DFT results

We ran ωB97M-V//ωB97X-D3(BJ) on the gas-phase dissociation CF3OCHF2⁻ (in loosely held pieces) → CHF2O⁻ + CF3 (parent molecule: difluoromethyl trifluoromethyl ether) (remark: not checked against measurements) and found that its dissociation energy D_0 is 1.23 eV.